compound & space group & functional & result \\
\hline
Li5Si3 & R-3m & r²SCAN & atomic volume 16 A^3/atom \\
Ba$_{3}$Sc$_{2}$IrO$_{9}$ & No. 71 & r²SCAN & ΔH$_{f}$ -2.9 eV atom⁻¹ \\
wurtzite AlSb & No. 186 & DD-r2SCANH with spin-orbit coupling & excess of the smallest direct bandgap over the fundamental bandgap at the DD-r2SCANH level 0.00 eV \\
LiLuF$_{4}$ & No. 141 & r²SCAN & atomic volume 13 A^3/atom \\